First-principles data

optB88-vdW predicts that Pb2WMoO8 [I-4, tetragonal] (+3% biaxial strain in the (100) plane, other dimensions held) (remark: doubtful) has a mh* (harmonic average over directions) of 1.711 m0.

revPBE predicts that ordered W0.5Mo0.5O3 [P4cc, tetragonal] (+1% biaxial strain in the (110) plane) has a mh* (harmonic average over directions) of 3.048 m0.

DFT (PBEsol) predicts that Sr2ZrSnO6 [I4/m, tetragonal] (remark: doubtful) has a mh* (harmonic average over directions) of 2.325 m0.

DFT (r2SCAN) gives LiNbO3-type MgSiO3 (+2.4% biaxial strain in the (0001) plane) a mh* (harmonic average over directions) of 1.826 m0.

DFT (PBE) gives MgCdZn2S4 [P3m1, trigonal] (-3% uniaxial strain along [0001]) a mh* (harmonic average over directions) of 0.516 m0, an E_strained − E_unstrained of 5.841 meV/atom and a σ (uniaxial, tension positive) of -2.661 GPa.

DFT (PBE) predicts that Cu2AlGaO4 [P-3m1] (remark: doubtful) has a mh* (harmonic average over directions) of 3.716 m0.

DFT (LDA) gives ordered W0.5Mo0.5S2 [P-6m2, hexagonal] (+1.5% biaxial strain in the (0001) plane) a mh* (harmonic average over directions) of 0.615 m0.

DFT (PBEsol) gives ordered Ge0.5Si0.5O2 [P2_1, monoclinic] (-1.5% uniaxial strain along [100]) (remark: doubtful) a mh* (harmonic average over directions) of 2.721 m0.

DFT (r2SCAN) gives GaAl4As5 [Cm] (-1% uniaxial strain along [001]) a mh* (harmonic average over directions) of 0.266 m0, an E_strained − E_unstrained of 1.021 meV/atom and a σ (uniaxial, tension positive) of -1.409 GPa.

DFT (PBE) gives BaSc2ZrO6 [P4/mmm, tetragonal] (remark: doubtful) a mh* (harmonic average over directions) of 0.955 m0.

DFT (PBEsol) predicts that Al5InGa2Sb2As6 [Pm] has a mh* (harmonic average over directions) of 0.289 m0.

DFT (PBE) predicts that HfSn3O8 [P2/m] (on the lattice of HfTi3O8) has a mh* (harmonic average over directions) of 2.237 m0.

r²SCAN+D3(BJ) gives ordered In0.25Ga0.75S [P3m1, trigonal] (+2% biaxial strain in the (0001) plane, other dimensions held) a mh* (harmonic average over directions) of 0.471 m0, an E_strained − E_unstrained of 7.139 meV/atom and an average in-plane normal stress (+ tensile, − compressive) of 2.561 GPa.

DFT (r2SCAN) predicts that MgY2Te4 [P-6m2, hexagonal] (+2% biaxial strain in the (0001) plane) has a mh* (harmonic average over directions) of 0.794 m0, an E_strained − E_unstrained of 5.895 meV/atom and an average in-plane normal stress (+ tensile, − compressive) of 1.152 GPa.

GFN1-xTB (tight binding) gives ordered Sn0.2Si0.8C [R3m, rhombohedral] (+2% biaxial strain in the (10-10) plane) a mh* (harmonic average over directions) of 1.004 m0, an E_strained − E_unstrained of 12.09 meV/atom and an average in-plane normal stress (+ tensile, − compressive) of 8.086 GPa.

MS2 predicts that Pb2SnI6 [P3m1, trigonal] (+4.5% biaxial strain in the (0001) plane, other dimensions held) has a mh* (harmonic average over directions) of 2.041 m0.